Computed values

| compound | space group | method | calculated E_g [eV] |
|---|---|---|---|
| Sr6Sb3Cl | No. 167 | r2SCAN+rVV10 | 0.0 |
| CsCdBrCl2 | No. 123 | hybrid DFT (HSE06) | 2.6 |
| Ru2TaSb | No. 139 | DFT (r2SCAN) | 0.0 |
| Cs2CuAuBr6 | No. 136 | r2SCAN+rVV10 | 0.5 |